Task: estimate the r²SCAN result for dissolved Mg in AuAl2 (Fm-3m) (rich limits set by the pure elements or spontaneous vacancies, ignoring other compounds) (remark: this method missed its lab check).
Answer: activation energy for Al-vacancy-mediated diffusion at equilibrium under Au-rich conditions, referenced to the most stable site 2.24 eV and equilibrium activation energy Q for diffusion via Al vacancies in the Al-rich limit, measured from its lowest-energy site 2.96 eV